crystal  space group  system  experimental value  method  remark  result
hexagonal MoO3  P63  (10-10) biaxial strain, ε = +2.4%  unstrained MoO3 (Pnma): refractive index 2.3  HSE06+BSE  -  binding energy of the first direct exciton 0.692 eV; EX (lowest bright state) 3.344 eV; n_BSE(589 nm) 2.556
tetragonal CsKLi2Se2  P4mm  -  -  HSE06  -  me* 0.30 m₀
trigonal Ir2Ni  P-3m1  -  -  r2SCAN  -  density of electronic states g(E) within roughly 0.2 eV on either side of the Fermi level 1.089 states/eV per atom; average Fermi velocity 4.447 10⁵ m/s; spin polarization P close to the Fermi level -23.29 %; maximum local spin moment 0.559 μ_B
chalcopyrite CuBSe2  -  uniaxial ε_[110] = +3%, ε⊥ = 0  -  HSE06  -  computed VBM–CBM gap 2.40 eV
tetragonal B4NPAs2  P-4m2  -  -  PBE0-1/3  -  computed lowest direct bandgap 2.518 eV
VClBr3  Pmn21  -  -  PBEsol+SOC  -  density of electronic states g(E) within roughly 0.2 eV on either side of the Fermi level 0.956 states/eV per atom; maximum local spin moment 1.003 μ_B; magnitude of the largest atomic orbital magnetic moment 0.018 μ_B
cubic FeGaGe  F-43m  -  -  HSEsol  doubtful: a missing or small moment may come from starting with too little spin, or none  wavenumber of the lowest-lying optical phonon at the Brillouin zone centre (negative if imaginary) 195.9 1/cm
Cs3KAu2AsP  Pm  -  -  LDA  -  computed lowest direct bandgap 0.762 eV